Calculated properties

Compound	System	Method	Remark	Result
thermal ALD of molybdenum on Mo(110) with Mo(C6H6)(CO)3 as the precursor, followed by NH3 and then H2	doses: 10 Pa for 2 s then 100 Pa for 10 s then 100 Pa for 10 s, with 5 s purges	a mean-field microkinetic model on RPBE//rev-vdW-DF2 (worse than guessing on published processes)	this model missed its lab check; the model has no sink for the precursor's carbon, so any that stays limits growth; self-limited growth, with solid Mo2C favoured; the precursor alone deposits more if its residues can form a compound; not yet steady; growth that counts as self-limited may still rise with the dose	net growth per cycle (GPC) of Mo at 200 °C 5.1 atoms/nm²
MoI4 → SiH4 → H2 thermal ALD cycle for MoSi2 on Si-terminated hex-MoSi2(10-11)	doses: 10 Pa for 2 s then 100 Pa for 10 s then 100 Pa for 10 s, with 5 s purges	a mean-field microkinetic model on optB88-vdW//rev-vdW-DF2 (worse than guessing on published processes)	this model missed its lab check; growth from the precursor alone may be false; saturation is unsure, as dense layers rebuild the surface; unlimited, CVD-like growth from an endless supply of gas, off the film's composition, with solid MoI2 favoured	net growth per cycle (GPC) of Mo at 400 °C 13000 atoms/nm²; net growth per cycle (GPC) of Si at 400 °C 14000 atoms/nm²